First-principles data

When CuFe2IO6 (R3, rhombohedral) is calculated with PBEsol+DMFT, the maximum PM-phase persistent d-shell moment is 4.717 Bohr magnetons and the largest instantaneous d-electron local moment is 4.743 Bohr magnetons.

When B4Cr (Immm, orthorhombic) is calculated with PBEsol+DMFT, the maximum PM-phase persistent d-shell moment is 0.011 Bohr magnetons, the largest instantaneous d-electron local moment is 1.780 Bohr magnetons and the quasiparticle mass enhancement is 1.110.

We ran PBEsol+DMFT on Al4Ti5Y (P4/mmm, tetragonal) and found that its maximum PM-phase persistent d-shell moment is 0.363 Bohr magnetons, its largest instantaneous d-electron local moment is 1.701 Bohr magnetons and its quasiparticle mass enhancement is 1.302.

When Ga4MgV2 (I4/mmm, tetragonal) is calculated with PBEsol+DMFT, the maximum PM-phase persistent d-shell moment is 0.547 Bohr magnetons, the largest instantaneous d-electron local moment is 1.982 Bohr magnetons and the quasiparticle mass enhancement is 1.588.

We ran PBEsol+DMFT on AsMg2Pd3 (R-3m, rhombohedral) and found that its maximum PM-phase persistent d-shell moment is 0.005 Bohr magnetons, its largest instantaneous d-electron local moment is 0.598 Bohr magnetons and its quasiparticle mass enhancement is 1.009.

When InNV2 (P6_3/mmc, hexagonal) is calculated with PBEsol+DMFT, the maximum PM-phase persistent d-shell moment is 0.302 Bohr magnetons, the largest instantaneous d-electron local moment is 1.868 Bohr magnetons and the quasiparticle mass enhancement is 1.377.

We ran PBEsol+DMFT on MoS8SnW2 (P3m1, trigonal) and found that its maximum PM-phase persistent d-shell moment is 0.049 Bohr magnetons and its largest instantaneous d-electron local moment is 1.739 Bohr magnetons.

We ran PBEsol+DMFT on NiO3Sr (P6_3mc, hexagonal) and found that its maximum PM-phase persistent d-shell moment is 0.000 Bohr magnetons and its largest instantaneous d-electron local moment is 1.175 Bohr magnetons.

When S3Se3TiZr2 (P3m1, trigonal) is calculated with PBEsol+DMFT, the maximum PM-phase persistent d-shell moment is 0.041 Bohr magnetons and the largest instantaneous d-electron local moment is 1.431 Bohr magnetons.

When F6FeV (R-3, rhombohedral) (ε_biax = +2% in the (0001) plane) is calculated with PBEsol+DMFT, the maximum PM-phase persistent d-shell moment is 4.860 Bohr magnetons and the largest instantaneous d-electron local moment is 4.873 Bohr magnetons.

When CoFe4Ni (P2/m, monoclinic) is calculated with PBEsol+DMFT, the maximum PM-phase persistent d-shell moment is 1.985 Bohr magnetons and the largest instantaneous d-electron local moment is 2.450 Bohr magnetons.

We ran PBEsol+DMFT on La2Rh4NiPtB2 (I4/mmm) and found that its maximum PM-phase persistent d-shell moment is 0.023 Bohr magnetons, its largest instantaneous d-electron local moment is 1.203 Bohr magnetons and its quasiparticle mass enhancement is 1.095.

We ran PBEsol+DMFT on LaNNiSi (P4/nmm, tetragonal) and found that its maximum PM-phase persistent d-shell moment is 0.073 Bohr magnetons, its largest instantaneous d-electron local moment is 0.984 Bohr magnetons and its quasiparticle mass enhancement is 1.141.

We ran PBEsol+DMFT on Ag2Nb (P6/mmm, hexagonal) and found that its maximum PM-phase persistent d-shell moment is 0.096 Bohr magnetons, its largest instantaneous d-electron local moment is 1.801 Bohr magnetons and its quasiparticle mass enhancement is 1.151.

When PdSc2Zn (P4/mmm, tetragonal) is calculated with PBEsol+DMFT, the maximum PM-phase persistent d-shell moment is 0.000 Bohr magnetons, the largest instantaneous d-electron local moment is 0.746 Bohr magnetons and the quasiparticle mass enhancement is 1.003.

When AuIrPtTi (Pmmm, orthorhombic) is calculated with PBEsol+DMFT, the maximum PM-phase persistent d-shell moment is 0.122 Bohr magnetons, the largest instantaneous d-electron local moment is 1.564 Bohr magnetons and the quasiparticle mass enhancement is 1.103.